Calculated properties

According to the Wannier-Mott model (on r2SCAN's masses and permittivity), B14Se5 (#8) has a Wannier–Mott exciton Rydberg energy Ry* of 0.168 eV and a Wannier exciton Bohr radius aX of 6.8 Å.
According to the Wannier-Mott model (on r2SCAN's masses and permittivity), K2NaCu3P2 (#160) has a Wannier–Mott exciton Rydberg energy Ry* of 0.053 eV and a Wannier exciton Bohr radius aX of 17.4 Å.
According to the Wannier-Mott model (on r2SCAN's masses and permittivity), MgS2 (#205) has a Wannier–Mott exciton Rydberg energy Ry* of 0.290 eV and a Wannier exciton Bohr radius aX of 4.8 Å.